Simulation summary

Task: estimate the r²SCAN+rVV10//rev-vdW-DF2 result for the reaction cyclo[C(CHC)CH(O)CHCCCH]* → cyclo[C(CH)CH(O)CHCCCH]* + C* on Ru(10-11) (remark: not checked against measurements).
Answer: Δ<sub>r</sub>E for separately adsorbed species -0.51 eV

Q: What does DD-PBE0 + transition-state theory with r²SCAN prefactors give for interstitial H in amorphous InGaZnO4 of low density (4.75 g/cm³) (168-atom sample no. 4) (remark: a learned potential made the glass; the activation energy is too high, to judge by measurements)?
A: The log₁₀ D<sub>eff</sub> (cm² s⁻¹) at 100 °C, accounting for trapping in charge state -1, with the Fermi level at the conduction-band minimum is -30.3, the log₁₀ D<sub>eff</sub> (cm² s⁻¹) at 200 °C, accounting for trapping in charge state -1, with the Fermi level at the conduction-band minimum is -24.0, the log₁₀ D<sub>eff</sub> (cm² s⁻¹) at 300 °C, accounting for trapping in charge state -1, with the Fermi level at the conduction-band minimum is -19.9 and the log₁₀ D<sub>eff</sub> (cm² s⁻¹) at 400 °C, accounting for trapping in charge state -1, with the Fermi level at the conduction-band minimum is -17.0.